First-principles data

Q: What does LAK on r2SCAN geometries give for a Ga atom (bonded to 4 O; 3.36 Å from the defect) at interstitial H (charge -1; as H on metal; nearest metals Zn at 1.7 Å, In at 1.9 Å, Ga at 3.1 Å, Ga at 3.4 Å and Zn at 3.4 Å) in amorphous InGaZnO4 of low density (5.53 g/cm³) (remark: such values missed their lab check; a learned potential made the glass; usually not the lowest form at this charge; the sign means little, as η is near 1)?
A: The gallium-71 quadrupolar coupling C_Q is -17.6 MHz.